DFT results

According to PET-MAD (a learned potential), a Σ5(210) grain boundary in rhodium with silicon segregated to interstitial site 1 has an energy of segregation per defect of -1.65 eV, a grain boundary energy of -0.269 J/m^2 and an excess free volume of 0.899 Å.

At the CCSD(T) (PySCF, jul-cc-pV(D+d)Z) level, the H₂FSi–OH species shows a BDE(Si–O) of 5.215 eV and a reaction energy with a CF radical of -2.289 eV.

At the kinetic Monte Carlo on the mean of r2SCAN and BEEF-vdW level, chemisorbed oxygen on Mo(110) dosed at 250 K with 20 L of O₂ shows an O coverage of 0.89 ML.

According to PET-MAD (a learned potential), the silicon migration pathway O–Si(IV)–O at the interface between (001) silicon and SiO₂ (model A, around site 3, 124° and 162° Si–O–Si angles) has a formation energy referenced to the atom in crystalline Si of 4.13 eV and an E_final − E_initial for the jump of 0.062 eV.

According to PET-MAD (a learned potential, repeats: 2x2x1), Li migration along O-Si⁴⁺-O at the Si(110)/SiO₂ interface (model H, around site 5, Si-O-Si angles 114° and 134°) has an E_final − E_initial for the jump of 0.543 eV and an E_mig of 1.00 eV.

At the a tunnelling model on r2SCAN (VASP, relaxed) level, As for Si in plane 4 (site 1, with 1 Ge and 3 Si as neighbours) at a contact of amorphous Ti0.50(Si,Ge)0.50 on Si0.5Ge0.5, sample 2 shows a log10 of the specific contact resistance in Ω cm² of -9.49.

At the LDA (SIESTA, unrelaxed, basis: double-ζ polarised) level, the Co Σ5(210) grain boundary shows a resistance-area product of 0.5254 fΩ m².

According to HSE06 (VASP, unrelaxed), the Si/amorphous Ti₀.₅₀Si₀.₅₀ interface (sample 10) with As in place of Si at site 2 of layer 1 (neighboring atoms: 2 Ti and 2 Si) has an E_seg relative to the bulk of -0.868 eV and an electron SBH shift of -0.332 eV.

At the PET-MAD (a learned potential) level, the +0.5%-strained Pt/Cu/Pd(111) surface (one Pt layer) with adsorbed oxygen shows an O adatom adsorption energy (1/4 ML) of -1.88 eV, a differential O chemisorption energy (1/4 → 1/2 ML) of -1.07 eV, an O adsorption energy (θ = 1/2 → 1 ML) of 0.0536 eV and a surface-normal vibrational wavenumber of O at 1/4 ML of 458 1/cm.

At the kinetic Monte Carlo on BEEF-vdW (Quantum ESPRESSO) level, oxygen on Ir(111), after 10 L of O2 at 450 K shows an O coverage of 0.48 ML.

According to r2SCAN (VASP, relaxed), gallium incorporated interstitially in an amorphous Ti₀.₅₀Si₀.₅₀ film contacting Si (site 2 of sample 25, with 2 titanium and 5 silicon neighbors) has an E_seg relative to the bulk of -0.604 eV, an electron SBH shift of 0.140 eV and an added volume ΔV from the dopant of 8.74 Å3.

According to PET-MAD (a learned potential), a single lead atom migrating along the O–Si⁴⁺–O linkage around site 28 (Si–O–Si angles 143° and 150°) at the model A Si(110)–SiO₂ interface subjected to -0.1% strain has a formation energy referenced to the atom in crystalline Si of 1.86 eV and an E_final − E_initial for the jump of 1.41 eV.